DFT results

TiRu3O8 in R-3, neutral O vacancy (next to 2 Ru and 1 Ti), 24-atom cell, from the pure elements by PBEsol -> E_f 3.48 eV
Mo2S2SeTe in P3m1, neutral Mo interstitial, 24-atom cell, from the pure elements by LDA (remark: doubtful: it includes the strain energy of another functional's geometry) -> E_f 3.39 eV
C49 HfSi2 in Cmcm, neutral O interstitial, 30-atom cell, Hf-rich by LAK (remark: doubtful: it includes the strain energy of another functional's geometry) -> E_f -1.01 eV
KRbSn2O3 in R-3m, neutral K vacancy, 28-atom cell, from the pure elements by PBE -> E_f 2.34 eV